heavily doped InGaZnO4 (R3m) in which 1.4×10²¹ cerium atoms per cm³ replace 11.1% of the gallium atoms, Ga and Zn ordered into separate layers, periodic impurities in the neutral charge state, lattice vectors from r2SCAN before doping, SOC off | LAK on r2SCAN geometries (remark: not checked against measurements; dopant states pin the Fermi level, so the carrier count is an estimate) | mean energy of the third-lowest majority-spin Ce f level in the conduction band (above the valence band edge): 5.53 eV | bottom of the third-lowest majority-spin Ce f level in the conduction band (above the valence band edge): 5.51 eV | top of the third-lowest majority-spin Ce f level in the conduction band (above the valence band edge): 5.54 eV | filling of the third-lowest majority-spin Ce f level in the conduction band: 0.0 % | share on Ce of the third-lowest majority-spin Ce f level in the conduction band: 87 %
InGaZnO4 (R3m) with Ce on 25% of the In sites (3.1×10²¹ cm⁻³), crystal with Ga and Zn in separate layers, periodic array of neutral dopants, at the undoped r2SCAN lattice, no spin-orbit coupling | TASK on r2SCAN geometries (remark: not checked against measurements; dopant states pin the Fermi level, so the carrier count is an estimate) | mean energy of the third-lowest majority-spin Ce f level in the conduction band (above the valence band edge): 4.76 eV | bottom of the third-lowest majority-spin Ce f level in the conduction band (above the valence band edge): 4.58 eV | top of the third-lowest majority-spin Ce f level in the conduction band (above the valence band edge): 4.91 eV | filling of the third-lowest majority-spin Ce f level in the conduction band: 0.0 % | share on Ce of the third-lowest majority-spin Ce f level in the conduction band: 96 %